Computed values

Compound, Space group, System, Functional, Remark, Substitution energy [eV]
Pt, -, "Si_Pt defect, 1 in 27", r²SCAN+SOC, doubtful, -1.14
Mo2Hg2O7, P2/c, "Zn_Hg defect, 1 in 8", r²SCAN+SOC, doubtful: it includes the strain energy of another functional's geometry, -0.85
SnS2, I41/amd, "Ge_S defect, 1 in 16", HSE, doubtful: it includes the strain energy of another functional's geometry, 2.95
stannite SnCdAg2S4, -, "Bi_S defect, 1 in 16", TM, doubtful: it includes the strain energy of another functional's geometry, 1.71
La4Ti3O12, R-3, "Ba substituting for La (6-fold site), 1 in 12", PET-OMat-S+D3(BJ) (machine-learned potential), -, 3.06
Ni3RuTi4, P4/mmm, "Pt_Ni defect (site 2 of 3), 1 in 12", GAM, -, -0.76
Rh3GeBi2, Cm, "Cd substituting for Bi, 1 in 12", PET-OMAD-S (machine-learned potential), -, 0.58
AlW4Se8, F-43m, "Cl_Se defect (4-fold site), 1 in 16", GGA-PBEsol, -, 0.23
Ga5CoSr, P4/mmm, "Al_Ga defect (12-fold site), 1 in 20", HSE, -, 0.27
InAs, -, "Ag_In defect, 1 in 16", DFT-LDA, doubtful, 1.74
LaBa2SbO6, C2/m, "Ge_Sb defect, 1 in 4", r²SCAN, -, 2.19
Pt3FeY2Si4, C222, "Ga_Si defect (site 1 of 3), 1 in 12", r²SCAN+SOC, doubtful: it includes the strain energy of another functional's geometry, 0.08
In2GaAl3Sb6, Pm, "Ge substituting for Sb (site 4 of 6), 1 in 24", GGA-PBEsol, doubtful, 0.61
TiZn, P4/mmm, "Ta substituting for Ti, 1 in 16", vdW-DF3-opt1, doubtful: it includes the strain energy of another functional's geometry, 0.38
Al5ScN6, P3m1, "In_Al defect (site 1 of 5), 1 in 20", r²SCAN, -, 3.44
high-pressure clinoenstatite (MgSiO3), C2/c, "C substituting for Si, 1 in 8", SevenNet-0 (machine-learned potential), -, 5.51
ordered Ga0.375Al0.625P, Amm2, "Sn_Ga defect (site 2 of 2), 1 in 6", r²SCAN+D3(BJ)-ATM+SOC, doubtful, 1.98
beta-Nb2C, P-31m, "In_Nb defect, 1 in 18", GGA-PBEsol, -, 3.17
Zn6SeTe5, Pmm2, "Li_Zn defect (site 1 of 4), 1 in 12", MACE-MPA-0 (machine-learned potential), -, -0.54
PdRb2N2O4Cl2, Cmce, "S_O defect, 1 in 16", DFT-LDA, doubtful: it includes the strain energy of another functional's geometry, 2.10
Pb4Mg2S3Se3, P1, "Cl_S defect (site 2 of 3), 1 in 6", GGA-PBEsol, -, -0.06
BiPdSe, P213, "Pt_Pd defect, 1 in 8", MACE-MPA-0 (machine-learned potential), -, 0.00
Nb5Ba2O9, P4/mmm, "Cd_Nb defect (5-fold site), 1 in 10", rev-vdW-DF2, doubtful: it includes the strain energy of another functional's geometry, 2.95
In5GaSe3S3, P3m1, "Pb substituting for Ga, 1 in 4", HSE06+D3(BJ), doubtful: it includes the strain energy of another functional's geometry, 1.77
KCsCl2F2, I4mm, "Rb_Cs defect, 1 in 5", HSE, -, -0.05
Co2PdSi2, P4/mbm, "Ge substituting for Si, 1 in 12", r²SCAN+SOC, doubtful: it includes the strain energy of another functional's geometry, 0.93
V3O7, Pmmn, "Cl_O defect (site 1 of 3), 1 in 28", HSE06+D3(BJ), doubtful: it includes the strain energy of another functional's geometry, 0.97
Mg3Pt12Au, P4/mmm, "Li substituting for Mg (site 1 of 2), 1 in 6", BEEF-vdW, -, 0.77
Ta2ZrN, P4/nmm, "C_N defect, 1 in 8", GGA-PBEsol, -, 1.73
Ga2InP3, P3m1, "Cd_Ga defect (site 3 of 4), 1 in 12", BLYP, doubtful: it includes the strain energy of another functional's geometry, 0.99
L12 Ni3Ge, -, "Re_Ni defect, 1 in 24", rev-vdW-DF2, doubtful: it includes the strain energy of another functional's geometry, 1.74
YRuCo2Ga4, R-3m, "Zn substituting for Ga (13-fold site), 1 in 16", BEEF-vdW, doubtful: it includes the strain energy of another functional's geometry, 0.57